Simulation summary

Within r2SCAN+rVV10, a single W adatom on Cu(100) with Al in a quarter of its top layer (remark: functionals disagree on its spin; the added element's arrangement is assumed) is found to have a distance to the closest Cu atom at the transition state for the easiest surface hop of 2.41 Å, a height above the topmost atom of the clean surface at the saddle point of the lowest-barrier hop of 1.92 Å, a Bader charge at the transition state of the lowest-barrier hop of -0.25 e and a magnitude of the adatom's Hirshfeld magnetic moment (spin only) at the easiest hop's transition state of 3.87 μ_B.